| formula | space group | method | remark | directionally averaged hole effective mass (harmonic mean) [mₑ] |
|---|---|---|---|---|
| HfZr2SiO8 | P-4m2, tetragonal | PBEsol | doubtful | 1.352 |